Computed values

Y3Ru2Zn in P4/mmm by GAM (remark: doubtful: it includes the strain energy of another functional's geometry) → enthalpy of formation -0.20 eV/atom
low-temperature orthorhombic NaCN in Pmmn by r2SCAN meta-GGA → enthalpy of formation -0.33 eV/atom [experiment: NaCN (Fm-3m): formation enthalpy = -89.79 kJ/mol (298 K)]
ZrRhAs in Pnma, #62 by OFR2 (remark: doubtful: it includes the strain energy of another functional's geometry) → enthalpy of formation -1.10 eV/atom
LaAg5F8 in I-4m2, #119 by r2SCAN meta-GGA → enthalpy of formation -2.08 eV/atom